According to DFT-PBEsol, RuRh (R-3m) (remark: without LO-TO splitting) has a highest Γ-point phonon frequency of 216 1/cm.
At the DFT-PBEsol level, TaW2N3 (P-6m2) (remark: without LO-TO splitting) shows a highest Γ-point phonon frequency of 513 1/cm.
According to revPBE, hcp Ag (P63/mmc) (+3% uniaxial strain along [1-100], other dimensions held) (remark: without LO-TO splitting) has a highest Γ-point phonon frequency of 155 1/cm.
According to PET-OMat-S+D3(BJ) (machine-learned potential), MgZn2SeTe2 (I-4m2) (remark: without LO-TO splitting) has a highest Γ-point phonon frequency of 306 1/cm.